At the CCSD(T) with measured sublimation enthalpies level, the reaction MoHCp(CO)3(g) + 1/4 CH3CH(CH3)OH(g) → Mo(s) + 1/4 CH3C(CH3)O(g) + 13/8 CH2CHCCH(g) + 3/2 CO2(g) shows a reaction enthalpy at 298 K of 2.43 eV.

According to ωB97M(2) with measured sublimation enthalpies, the net reaction Ru(CH2CHCHCH2)(CO)3(gas) + 11 O3(gas) → Ru(solid) + 7 CO2(gas) + 3 H2(gas) + 11 O2(gas) (remark: the same calculation in ωB97M-V missed its lab check) has a reaction enthalpy at 298 K of -44.08 eV.